CHGNet 0.3.0 (machine-learned potential) gives MoO9W2 in P-3m1, #164 (+1.6% [0001] uniaxial strain) a total energy per atom referenced to zero strain of 1.537 meV/atom and a uniaxial stress (tension positive) of 2.124 GPa.
PBEsol gives skutterudite IrSb3 (-0.8% [111] uniaxial strain) a total energy per atom referenced to zero strain of 0.708 meV/atom and a uniaxial stress (tension positive) of -1.143 GPa.
MACE-MPA-0+D3(BJ) (machine-learned potential) gives ZrSnO4 in C2 (+1% biaxial strain in the (001) plane) a total energy per atom referenced to zero strain of 0.332 meV/atom and an average in-plane stress (σxx + σyy)/2 (tensile > 0) of 0.233 GPa.
MACE-MPA-0 (machine-learned potential) gives LiMgPt4 in P-6, #174 (+1.2% (0001) biaxial strain) a total energy per atom referenced to zero strain of 4.010 meV/atom and an average in-plane stress (σxx + σyy)/2 (tensile > 0) of 3.392 GPa.
PBE gives cubic BaO3Zr (-1.6% (110) biaxial strain) a total energy per atom referenced to zero strain of 7.931 meV/atom and an average in-plane stress (σxx + σyy)/2 (tensile > 0) of -5.143 GPa.
SevenNet-0 (machine-learned potential) predicts that Sr2BiTaO6 in Amm2 (+2% biaxial strain in the (010) plane) has a total energy per atom referenced to zero strain of 3.076 meV/atom and an average in-plane stress (σxx + σyy)/2 (tensile > 0) of 1.357 GPa.
SevenNet-l3i5 (machine-learned potential) gives Ag2NiPd in Pmmm, #47 (+1.6% (010) biaxial strain) a total energy per atom referenced to zero strain of 3.167 meV/atom and an average in-plane stress (σxx + σyy)/2 (tensile > 0) of 1.903 GPa.
PET-OMat-S (machine-learned potential) predicts that IrNiRu2 in Pmm2, #25 (+0.5% [100] uniaxial strain) has a total energy per atom referenced to zero strain of 0.362 meV/atom and a uniaxial stress (tension positive) of 1.729 GPa.
PBEsol gives α-cristobalite O2Si (+2.25% shear deformation between [110] and [001]) a total energy per atom referenced to zero strain of 1.637 meV/atom and a shearing stress of 1.588 GPa.
bond-order (force field) gives wurtzite CdTe in P63mc (+0.5% uniaxial strain along [1-100]) a total energy per atom referenced to zero strain of 0.118 meV/atom and a uniaxial stress (tension positive) of 0.220 GPa.
PBE predicts that O13Pb4Sb2Ti2 in Imm2, #44 (-0.75% (100) biaxial strain) has a total energy per atom referenced to zero strain of 1.384 meV/atom and an average in-plane stress (σxx + σyy)/2 (tensile > 0) of -1.865 GPa.
PET-OMat-S (machine-learned potential) predicts that MnTe in P63/mmc, #194 (+1.2% (0001) biaxial strain) (remark: doubtful: it relaxed to a cell whose proportions differ from the given one's by over 8%) has a total energy per atom referenced to zero strain of 2.180 meV/atom and an average in-plane stress (σxx + σyy)/2 (tensile > 0) of 1.216 GPa.
MACE-MPA-0+D3(BJ) (machine-learned potential) predicts that BrNZn2 in Pnma, #62 (+2.4% (100) biaxial strain) has a total energy per atom referenced to zero strain of 5.488 meV/atom and an average in-plane stress (σxx + σyy)/2 (tensile > 0) of 1.982 GPa.
Buckingham (force field) gives anatase O2Ti (-2% (001) biaxial strain) a total energy per atom referenced to zero strain of 12.59 meV/atom and an average in-plane stress (σxx + σyy)/2 (tensile > 0) of -9.020 GPa.
PET-OMAD-S (machine-learned potential) predicts that hexagonal SeZn (-1.2% (10-10) biaxial strain) has a total energy per atom referenced to zero strain of 2.362 meV/atom and an average in-plane stress (σxx + σyy)/2 (tensile > 0) of -1.401 GPa.
PET-OMat-S (machine-learned potential) gives Ge2Bi2Te5 in Cm (-1.6% biaxial strain in the (001) plane) a total energy per atom referenced to zero strain of 4.080 meV/atom and an average in-plane stress (σxx + σyy)/2 (tensile > 0) of -1.202 GPa.
rigid-ion Morse (force field) gives rutile GeO2 in P42/mnm, #136 (+1.6% [100] uniaxial strain) a total energy per atom referenced to zero strain of 2.466 meV/atom and a uniaxial stress (tension positive) of 5.241 GPa.
PET-OMAD-S+D3(BJ) (machine-learned potential) predicts that CsCNS in Pnma (+1.2% shear strain between [010] and [001]) has a total energy per atom referenced to zero strain of 0.007 meV/atom and a shearing stress of 0.011 GPa.
PBE+D3(BJ) predicts that hexagonal La2O3 (+3% (0001) biaxial strain) has a total energy per atom referenced to zero strain of 19.30 meV/atom and an average in-plane stress (σxx + σyy)/2 (tensile > 0) of 6.007 GPa.
r²SCAN predicts that InO3Sc in R32, #155 (-1% (0001) biaxial strain) has a total energy per atom referenced to zero strain of 2.842 meV/atom and an average in-plane stress (σxx + σyy)/2 (tensile > 0) of -3.450 GPa.
PBE gives Hg4Se5Zn in R3m, #160 (+1% [0001] uniaxial strain) a total energy per atom referenced to zero strain of 0.671 meV/atom and a uniaxial stress (tension positive) of 0.614 GPa.
PBE+D3(BJ) predicts that TiF2Br2 in Cmmm (+2% biaxial strain in the (010) plane) has a total energy per atom referenced to zero strain of 7.438 meV/atom and an average in-plane stress (σxx + σyy)/2 (tensile > 0) of 2.684 GPa.
PBEsol gives alpha-WB in I41/amd (-3% uniaxial strain along [110], other dimensions held) a total energy per atom referenced to zero strain of 21.79 meV/atom and a uniaxial stress (tension positive) of -23.33 GPa.
PET-OMat-S (machine-learned potential) predicts that Cd2MgSe4Zn in I-4, #82 (-1.2% (001) biaxial strain) has a total energy per atom referenced to zero strain of 1.298 meV/atom and an average in-plane stress (σxx + σyy)/2 (tensile > 0) of -0.639 GPa.